First-principles data

A neutral tin vacancy defect (site 2 of 2) in a sheet of HfNbSn2S8 (36-atom supercell) was studied in SOGGA (remark: doubtful), where its E_vac − E_F equals 6.23 eV.
Within r2SCAN+SOC, the (100) Zr2AlSi2 surface (Immm) (thickness t = 7.7 Å) is found to have an E_vac − E_F of 4.21 eV.
Within HISS, a film with its surfaces parallel to the (110) planes of RhCo (≈9-Å-thick layer, film plane {100} in the underlying cubic frame, outermost Co exchanged for Ni) (remark: doubtful) is found to have an E_vac − E_F of 4.59 eV.
Within r2SCAN+SOC, the (11-20) surface of CaLaRh4In2 (P-6m2) (11.3 Å film) is found to have an E_vac − E_F of 3.57 eV.
Within r2SCAN, the (11-20) NaFeH3 surface (P63/mmc) (thickness t = 7.5 Å) is found to have an E_vac − E_F of 3.35 eV.
The (010) surface of VCr (Imma) (8.1 Å film) was studied in rMGGAC, where its E_vac − E_F equals 4.81 eV.
the (10-10) YIrBi surface (P-62m) (thickness t = 19.7 Å) was studied in MS0, where its E_vac − E_F equals 3.27 eV.
Within HSE06, the (010) surface of Rh6NiAl5 (Cmmm) (18.8 Å film) (remark: doubtful) is found to have an E_vac − E_F of 4.76 eV.
Within HSE06, the (0001) Rh2NiAl4 surface (R-3m) (thickness t = 20.0 Å) is found to have an E_vac − E_F of 4.36 eV.
Within r2SCAN, the (11-20) V2RhC surface (P63/mmc) (thickness t = 5.7 Å) is found to have an E_vac − E_F of 4.19 eV.
Within r2SCAN, the (11-20) surface of TiCrC (R3m) (5.9 Å film) is found to have an E_vac − E_F of 3.27 eV.
the (100) PdZrAs2 surface (P4/nmm) (thickness t = 3.9 Å) was studied in optB88-vdW, where its E_vac − E_F equals 4.63 eV.
Within mBEEF, the (11-20) SrIrCuZn surface (R3m) (thickness t = 8.6 Å) is found to have an E_vac − E_F of 3.62 eV.
A 2D slab of Ni5GaSe2 (I4/mmm) (1L) was studied in rVV10, where its E_vac − E_F equals 4.86 eV.
the (0001) Ta2Mo5 surface (R-3m) (thickness t = 19.3 Å) was studied in HSE06, where its E_vac − E_F equals 3.96 eV.
the (010) LaRuSi2 surface (P21/m) (thickness t = 6.1 Å) was studied in r2SCAN+SOC, where its E_vac − E_F equals 3.71 eV.
A neutral niobium vacancy defect in a sheet of NbMoSe4 (36-atom supercell) was studied in rMS-RPBEl, where its E_vac − E_F equals 5.12 eV.
Within HSE06, the (010) TiTaAl4 surface (Cmcm) (thickness t = 12.2 Å) is found to have an E_vac − E_F of 4.13 eV.
Within SOGGA, the (10-10) U4ReOsAl6 surface (P-3m1) (thickness t = 13.6 Å) is found to have an E_vac − E_F of 3.70 eV.
the (001) Co2PdNi6 surface (C2/m) (thickness t = 14.2 Å) was studied in HSE06, where its E_vac − E_F equals 4.11 eV.
the (001) ScHfNi surface (Pnma) (thickness t = 11.4 Å) was studied in PBEsol, where its E_vac − E_F equals 3.15 eV.
Within PBEsol, the (010) MgAg5Ga6 surface (C2/m) (thickness t = 4.4 Å) is found to have an E_vac − E_F of 4.60 eV.
Within LDA, a 2D slab of WSnS4 (Pmmn) (1L) is found to have an E_vac − E_F of 6.04 eV.
the (110) Mg3IrAu2 surface (P4/mmm) (thickness t = 8.8 Å) was studied in r2SCAN+SOC, where its E_vac − E_F equals 4.25 eV.